Calculated properties

Task: estimate the SCAN+rVV10 result for InGa₂B₂As₅ in R3m, no. 160.
Answer: volume 19.9 Å³/atom

Q: What does rMS-RPBEl give for Ti4CuGaC2 in P-6m2?
A: The DOS near EF (about ±0.2 eV) is 0.677 states/eV per atom.

Task: estimate the DFT (PBEsol) result for NaAuBaTeSe in P2 (-1.6% uniaxial strain along [010]).
Answer: elastic strain energy 0.489 meV/atom and uniaxial stress (tension positive) -0.307 GPa

Q: What does r²SCAN50+SOC give for ordered PbS₀.₂₅Se₀.₇₅ in R-3m, no. 166?
A: The volume is 28.1 Å³/atom.

Q: What does r2SCAN meta-GGA give for AlB₂N₃ in P3m1, no. 156 (+1% uniaxial strain along [11-20]) (remark: doubtful: a label or description may not fit the structure that was computed)?
A: The distance from nitrogen to the furthest atom in its first coordination sphere is 1.690 Å.

Task: estimate the PBEsol+D3(BJ) result for ordered GaP₀.₂As₀.₈ in I-4m2, no. 119.
Answer: electron effective mass 0.05 mₑ

Q: What does r2SCAN meta-GGA give for AgZrPO5 in C2/c?
A: The electron effective mass is 0.55 mₑ.

Q: What does r2SCAN meta-GGA give for Cd2Zn3S4Te in R3m?
A: The volume is 23.4 Å³/atom.

Q: What does DFT (PBEsol) give for Be₂SnGeP₄ in I-4, no. 82 (-1.5% biaxial strain in the (001) plane)?
A: The calculated direct band gap is 1.027 eV.

Q: What does DFT (PBEsol) give for Rh₃CuIn₄ in P4/mmm, no. 123 (remark: without LO-TO splitting)?
A: The highest phonon wavenumber at q = 0 (without LO–TO splitting) is 189 cm-1.

Q: What does r2SCAN meta-GGA give for SrMgZn₂ in R-3m, no. 166 (on the lattice of SrMgCu2)?
A: The average distance from each atom to its closest neighbor is 2.757 Å and the avg. NN distance at the Zn site (7 neighbors) is 2.759 Å.

Q: What does DFT (PBEsol) give for BaSrZrPdO₆ in F-43m, no. 216 (remark: doubtful)?
A: The harmonic average of the effective mass of holes over crystal directions is 2.153 mₑ.

Task: estimate the PET-OMat-S (machine-learned potential) result for bismuth oxysulfide (Bi₂O₂S) in P-3m1, no. 164 (-1% biaxial strain in the (0001) plane).
Answer: elastic strain energy 1.574 meV/atom and mean biaxial stress (tension positive) -1.379 GPa

Task: estimate the r²SCANh+SOC result for ordered MgSe₀.₇₅Te₀.₂₅ in Cm, no. 8 (+0.5% uniaxial strain along [010]).
Answer: calculated bandgap 3.05 eV

Q: What does HISS give for ordered Hf₀.₅Zr₁.₅Hg in P4mm, no. 99?
A: The DOS near EF (about ±0.2 eV) is 0.517 states/eV per atom, the GH is 60.84 GPa, the E_VRH is 155.8 GPa, the C11 is 191.6 GPa, the C12 is 69.83 GPa and the C13 is 100.8 GPa.

Q: What does mBEEF give for KRbAl₂Si₂ in P4mm, no. 99?
A: The heat of formation is -0.12 eV per atom.